Computed values

| Formula | Case | Theory | Remark | Net Rh growth per cycle (100 °C) [atoms/nm²] |
|---|---|---|---|---|
| thermal Rh ALD (Rh(C2H4)2(acac) + O2) on Rh(111) | doses: 10 Pa for 2 s then 100 Pa for 10 s, with 5 s purges, acac: acetylacetonate | a mean-field microkinetic model on rev-vdW-DF2 (worse than guessing on published processes) | this model missed its lab check; depends on steps whose barriers are unknown; the model has no sink for the precursor's carbon, so any that stays limits growth; self-limited growth, with solid C favoured | 1.3 |